compound	symmetry	system	theory	remark	result
trigonal Se	P3221	+1.6% uniaxial strain along [11-20], other dimensions held	PBE+D3(BJ)	-	E(ε) − E(0) 0.553 meV/atom; σ_uniaxial (tensile > 0) 0.518 GPa
cobalt(II) iodide	P3̄m1, no. 164	external pressure of 0.5 GPa	LDA	-	magnetic moment per atom 0.32 μ_B/atom
HfTaNb₂N₄	P3m1, no. 156	-	r2SCAN	-	E_f -1.42 eV per atom
SiS2-type beryllium chloride	-	-	r2SCAN	-	calculated band-gap energy 7.14 eV
Au₄CuAl₅	P6̄m2, no. 187	-	MACE-MPA-0 (machine-learned potential)	doubtful: it relaxed to a cell whose proportions differ from the given one's by over 8%	volume 16.9 Å3/atom
hafnium germanate	P4̄2₁m, no. 113	-	PBE	-	hole effective mass (harmonic mean over directions) 1.946 m_e
ordered Sc₀.₅Al₀.₂₅In₀.₂₅N	Fmmm, no. 69	-	PBEsol	-	volume 10.9 Å3/atom
Zr₃Sn₃N₈	Imm2, no. 44	-	PET-MAD-S 1.6 (machine-learned potential)	-	lowest zone-centre optic mode frequency (negative when imaginary) 89.13 1/cm
LuTaO4	P-4m2	at 6 GPa	PBEsol	doubtful	unit-cell parameter c 5.155 Å; ⟨d_NN⟩ 2.064 Å; maximum first-shell bond length around oxygen 2.508 Å
ZnHgS2	P3m1	-	Stillinger-Weber (force field)	-	stiffness matrix element C44 22.93 GPa
ZrTaW₂Mo₄	R3̄m, no. 166	-	PBEsol	-	D_calc 13.12 g/cm³; ⟨d_NN⟩ 2.729 Å; a 4.506 Å; unit-cell parameter c 22.11 Å; average distance from the Zr site to its 8 nearest neighbors 2.775 Å
CoPtNi₂Si₄	Pm, no. 6	ε_[001] = +2%, uniaxial	r2SCAN	-	maximum first-shell bond length around nickel 2.814 Å; mean transverse strain ε_trans -0.605 %
PdGeO2	R-3m	-1.2% biaxial strain in the (0001) plane	PBEsol	-	strain perpendicular to the (0001) plane 1.111 %
AgNaO	P4/mmm, no. 123	external pressure of 2.5 GPa	LDA	-	calculated band-gap energy 0.00 eV
Be7Nb3Ni4	Cmcm	-	PBE	-	maximum atom-resolved spin moment 0.000 μ_B
AuGaS₂	P3̄m1, no. 164	-	PET-OMat-S (machine-learned potential)	-	lowest zone-centre optic mode frequency (negative when imaginary) -45.23 1/cm
MoAg	Cmmm, no. 65	ε_[001] = -1%, uniaxial	PBE	-	maximum first-shell bond length around molybdenum 3.399 Å; mean transverse strain ε_trans 0.302 %
PdNi₃Ge₄	P2₁/m, no. 11	-	r2SCAN	doubtful: it includes the strain energy of another functional's geometry	E_f -0.29 eV per atom
La₂TiNiS₆	Fm3̄m, no. 225	-	SevenNet-l3i5 (machine-learned potential)	without LO-TO splitting	maximum zone-center phonon frequency (no LO-TO splitting) 484 1/cm
PtPdS4	-	sheet, +3% biaxial strain in its plane	rev-vdW-DF2	-	valence band maximum below the vacuum level 6.18 eV
CoCuAl₂	P3m1, no. 156	-	LDA	-	density of electronic states g(E) within roughly 0.4 eV on either side of the Fermi level 0.620 states/eV per atom; spin polarization near E_F -25.96 %; maximum atom-resolved spin moment 1.583 μ_B
CoNi₂Al₃	P2/m, no. 10	-	PBEsol	-	density of electronic states g(E) within roughly 0.4 eV on either side of the Fermi level 0.559 states/eV per atom; ΔE relative to the P21/m configuration 2.323 meV/atom
ScMn₆Sn₆	P6/mmm, no. 191	AFM stacking of FM (0001) layers	PBE	-	magnetic moment per atom 0.00 μ_B/atom
NbW₂ReS₈	Pmm2, no. 25	-1.6% (010) biaxial strain	LDA	-	density of electronic states g(E) within roughly 0.4 eV on either side of the Fermi level 0.367 states/eV per atom